First-principles data

With HISS, we obtain for a near-interface Ga dangling bond (3 × N back bonds) with OH added, SiO2 on polar GaN faces (0.7 Å from the SiO2/Ga-face GaN(0001) interface (interface 1), on the GaN side) (remark: one site in one model; one charge is only metastable; a lower structure may be missing; the passivant also bonds to other atoms; its depth differs with its charge; the same calculation in HSE06 missed its lab check) a (+1/0) charge transition level above the VBM of GaN of -0.34 eV.
Calculations on N substituting for O near the interface of Al2O3 on GaN(0001) (Al2O3/GaN interface #2 (N-polar, (000-1)), 1.8 Å on the amorphous Al2O3 side, bonded to 3 Al) with HISS (remark: one site in one model; includes a wider rearrangement of the stack; the same calculation in HSE06 missed its lab check) yield a (+2/0) charge transition level above the VBM of GaN of 0.90 eV.
Calculations on an N vacancy near the interface of Si3N4 on GaN(1-100) (3.5 Å into the amorphous Si3N4 from interface 2, at a site bonded to 3 Si) with r2SCAN (remark: one site in one model; one charge is only metastable; the same calculation in HSE06 missed its lab check) yield a (+1/0) charge transition level above the VBM of GaN of 2.90 eV.